Simulation summary

We ran r2SCAN on HSE06 geometries on the vacancy–vacancy complex ($\mathrm{V_{O}}$–$\mathrm{V_{O}}$) in wurtzite ZnO (P6$_3$mc, no. 186) (charge +1, spin 1/2, about C1 symmetry, nucleus: Zn with 3 O at 1.93 to 1.94 Å, 3.35 Å from the atom with the most spin) (remark: this charge is never the stable one) and found that its eQV_zz/h (⁶⁷Zn) is 44.0 MHz and its net unpaired spin inside the atomic Voronoi polyhedron is 0.149 electrons.